Calculated properties

1. InCl2(CF3COCHCOCF3) + e⁻ → InCl2 + [CF3COCHCOCF3]⁺ (rearranged) + 2 e⁻, gas phase, hfac: hexafluoroacetylacetonato: B2GP-PLYP-D3(BJ)//ωB97X-D3(BJ) (remark: not checked against measurements) thermochemical threshold at 0 K 13.92 eV
2. α-cristobalite SiO2(101) with 4.9 single silanols per nm², reaction O-SiMe(NMe2)2* + NH3 → O-SiMe(NH2)(NMe2)* + HNMe2 (co-reactant's ligand exchange; following O-H* + SiMe(NMe2)3 → O-SiMe(NMe2)2* + HNMe2; the grafted Si is bonded to one O of the surface), 1.63 nm² cell: RPBE//r2SCAN+rVV10 (remark: r2SCAN+rVV10 missed its lab check on barriers; a higher saddle may lie on the way; a lower path may exist) reaction barrier with respect to the adsorbed initial state 2.09 eV, relative energy of the TS (separated reactants = 0) 1.75 eV, reverse barrier from the adsorbed products 2.03 eV